HfGeS (100) surface (#129), 7.2 Å thick film; HSE (remark: doubtful); calculated Eg (direct): 0.744 eV
Y2LuScO6 (P-6m2), (11-20) surface, 5.4 Å film; HSE; calculated Eg (direct): 3.783 eV